* Sr6Bi3I2Br (C2/m): hybrid DFT (HSE06) mean atomic volume 40.5 Å^3/atom
* Ti3AlN (P4/mbm), on the lattice of Ti3GaN: DFT (PBEsol) average nearest-neighbor distance ⟨d_NN⟩ 2.173 angstrom, ⟨d_NN⟩ (Al site, 12-fold coordination) 2.875 angstrom